DFT results

| Crystal | Space group | Method | Result |
|---|---|---|---|
| CrSbO4 | I41md, tetragonal | r²SCAN+U | largest altermagnetic splitting 0.40 eV; mean altermagnetic splitting 0.073 eV; lead of the best altermagnetic order over the best other 3.9 meV per magnetic atom |
| TcP2O7 | Pa-3, cubic | DFT (r2SCAN) | largest altermagnetic splitting 0.07 eV; mean altermagnetic splitting 0.008 eV; lead of the best altermagnetic order over the best other 0.3 meV per magnetic atom |
| CoCO2Br2 | I-42d, tetragonal | r²SCAN+rVV10 | largest altermagnetic splitting 0.05 eV; lead of the best altermagnetic order over the best other 12.1 meV per magnetic atom |
| Sr2InRuO6 | P42/n | DFT (r2SCAN) | largest altermagnetic splitting 0.08 eV; mean altermagnetic splitting 0.013 eV; lead of the best altermagnetic order over the best other 2.4 meV per magnetic atom |
| GdFeO3 | Pnma | r²SCAN+U | largest altermagnetic splitting 0.09 eV; mean altermagnetic splitting 0.014 eV; lead of the best altermagnetic order over the best other 0.4 meV per magnetic atom |
| Ca2YbRuO6 | P21/c, monoclinic | DFT (r2SCAN) | largest altermagnetic splitting 0.13 eV; mean altermagnetic splitting 0.024 eV; lead of the best altermagnetic order over the best other 5.0 meV per magnetic atom |
| FeMoO4 | I41md, tetragonal | r²SCAN+U | largest altermagnetic splitting 0.69 eV; mean altermagnetic splitting 0.123 eV; lead of the best altermagnetic order over the best other 5.5 meV per magnetic atom |
| LiMnBr3 | R3c, rhombohedral | r²SCAN+U+rVV10 | largest altermagnetic splitting 0.20 eV; lead of the best altermagnetic order over the best other 7.2 meV per magnetic atom |